Simulation summary

compound  symmetry  system  functional  remark  result
In5Ga2As7  R3m  -  DFT (PBEsol)  -  E_f -0.21 eV/atom
Cs5AgBr4  I4/mmm  -  DFT (PBEsol)  -  theoretical E_gap 1.54 eV
wolframite indium orthotantalate  -  +1% biaxial strain in the (001) plane  HSE12s  -  lowest q = 0 optical phonon frequency ν_opt (minus sign if imaginary) 111.9 cm^-1
V2SnWS8  Pmm2  -  r²SCAN+D3(BJ)  -  E_f -0.76 eV/atom
Ga2Al3PAs4  R3m  -  DFT (PBEsol)  without LO-TO splitting  highest Γ-point phonon frequency 430 cm^-1
Co2Si2Ge  P-3m1  -  TM  -  E_f -0.42 eV/atom
Ga2AlTe3  C2/m  +2.4% uniaxial strain along [010], other dimensions held  rVV10  -  E_strain 3.639 meV per atom; σ (uniaxial, tension positive) 1.494 GPa
PbCdSe2  Pmc21  -  DFT (PBEsol)  -  total (electronic + ionic) dielectric constant 13.4